Simulation summary

HfSnS2 [#166]
functional: r2SCAN
elastic constant (C11): 111 GPa
elastic constant (C12): 33.8 GPa
elastic constant (C13): 17.6 GPa
elastic constant (C33): 133 GPa
elastic constant (C44): 6.2 GPa
elastic constant (C14): -1.7 GPa

BaCa3Pd [Cm]
functional: r2SCAN
magnetisation: 0.025 T
spin polarisation at Fermi level: -8 %

Pd4AgAu4 [#139]
functional: r2SCAN
permittivity at 633 nm (ε1): -7.9
permittivity at 633 nm (ε2): 17

Ni5Sb(PO4)6 [#146]
functional: HSE06
computed least direct gap: 0.88 eV
computed band gap with spin-orbit coupling: 0.87 eV

cubic perovskite CsCdF3 [#221]
functional: HSE06
computed least direct gap: 6.71 eV
computed band gap with spin-orbit coupling: 5.41 eV

Li2FeW2O8 [P-1]
functional: r2SCAN+U
energy of formation: -2.2 eV per atom

Ba2Au7Al12 [#174]
functional: r2SCAN
absorption of a small sphere in water (400 to 700 nm): 14 μm²/μm³
absorption of a small sphere in water (700 to 1350 nm): 4.0 μm²/μm³

SrAu11Ge [#12]
functional: r2SCAN
colour CIELAB (L*): 83
colour CIELAB (a*): 1
colour CIELAB (b*): 11
colour CIELAB (C*): 11

Ta3Mo4 [#166]
functional: r2SCAN
energy of formation: -0.2 eV per atom

K3TaPo2Se2 [#42]
functional: r2SCAN+rVV10
energy above hull: 38 meV/atom
cohesive energy: 3.67 eV/atom
density: 4.98 g/cm³
formation energy with spin-orbit coupling: -0.953 eV/atom

CsAsH [#12]
functional: HSE06
computed band gap: 1.3 eV

LaMgSn [#129]
functional: r2SCAN
nearest neighbours (Mg–Sn): 2.97 Å
nearest neighbours (La–Sn): 3.38 Å

CsRbSnCl6 [#149]
functional: HSE06
computed least direct gap: 4.38 eV
computed band gap with spin-orbit coupling: 4.37 eV
computed least direct gap with spin-orbit coupling: 4.38 eV

Mg6IrIn2 [#71]
functional: r2SCAN
volume: 21 Å³ per atom

LuOI [P4/nmm]
functional: r2SCAN+rVV10
mean Bader charge (Lu): 2.13 e
mean Bader charge (O): -1.42 e
mean Bader charge (I): -0.71 e

C8H5CuN2O2 [#14]
functional: r2SCAN+rVV10 shifted to the HSE06 gap
refractive index at long wavelengths: 2.01
electronic permittivity: 4.04
refractive index at 589 nm: 2.18
birefringence at long wavelengths: 0.460
birefringence at 589 nm: 0.646
onset of direct absorption at 1 per μm: 2.01 eV

LaYCu2O4 [P-3m1]
functional: HSE06
computed least direct gap: 3.96 eV
computed band gap with spin-orbit coupling: 3.83 eV

RbLiZrS3 [#63]
functional: r2SCAN
electron density of states mass: 1.8 m_e
effective density of conduction states at 300 K: 6.1e+19 per cm³
distance to the next conduction band: 0.87 eV
hole mass: 0.62 m_e
hole density of states mass: 1.0 m_e
effective density of valence states at 300 K: 2.6e+19 per cm³

K4PaO5 [#2]
functional: r2SCAN shifted to the HSE06 gap
refractive index at 589 nm (at 51° from a): 1.52
refractive index at 589 nm (at 45° from c): 1.67
refractive index at 589 nm (at 44° from b): 2.44

CsCaSmCl6 [#163]
functional: r2SCAN+rVV10
hole mass (in the ab plane): 6.0 m_e
hole mass (along c): 6.4 m_e

Na4BiInO6 [#5]
functional: r2SCAN
elastic constant (C46): -2.4 GPa

MgCu8Zn2 [#71]
functional: r2SCAN
colour CIELAB (L*): 92
colour CIELAB (a*): -1
colour CIELAB (b*): 17
colour CIELAB (C*): 17

La2AgAl3 [#69]
functional: r2SCAN
interband ε2 (3 eV): 8.4
interband ε2 (5 eV): 8.5

Li4CuAt5 [#160]
functional: HSE06
computed least direct gap: 2.47 eV
computed band gap with spin-orbit coupling: 1.80 eV
computed least direct gap with spin-orbit coupling: 1.80 eV

Zr2ON2 [#1]
functional: r2SCAN+SOC
valence spin splitting: 0.00 meV
valence spin splitting coefficient α: 0.06 eV Å
conduction spin splitting: 0.00 meV

MnGe2Te2F2 [#115]
functional: r2SCAN
nearest neighbours (Ge–F): 2.39 Å
nearest neighbours (Mn–Te): 2.71 Å

Na2MnCl4 [#65]
functional: r2SCAN+U+rVV10
energy above hull: 2 meV/atom
density: 2.44 g/cm³
expt.: Na2MnCl4 (Sr2PbO4 type, Pbam): density = 2.54 g/cm³ (single crystal, X-ray density)

Pt3Zn7 [#12]
functional: r2SCAN
elastic constant (C11): 231 GPa
elastic constant (C12): 125 GPa
elastic constant (C13): 101 GPa
elastic constant (C22): 189 GPa
elastic constant (C23): 135 GPa
elastic constant (C33): 219 GPa

LuOs3B2 [#191]
functional: r2SCAN
unscreened plasma energy of free electrons: 4.58 eV
least unscreened plasma energy over polarisations: 4.01 eV
lowest plasmon: 1.78 eV
width of clear window above plasmon: 0.00 eV
plasmonic quality −ε1/ε2 at 633 nm: 0.82
sunlight absorbed by an opaque piece: 37 %

LaAu8Ga4 [#139]
functional: r2SCAN
unscreened plasma energy of free electrons: 5.41 eV
least unscreened plasma energy over polarisations: 4.94 eV
lowest plasmon: 11.42 eV
plasmonic quality −ε1/ε2 at 633 nm: 1.0
sunlight absorbed by an opaque piece: 27 %
daylight through a 10 nm film: 27 %

HfZrNb2Ge2 [I4mm]
functional: r2SCAN
computed band gap: 0.0 eV

Mg3Ru2CuSn3 [#189]
functional: r2SCAN
wavelength (dip in reflectance): 550 nm
reflectance (dip in reflectance): 43 %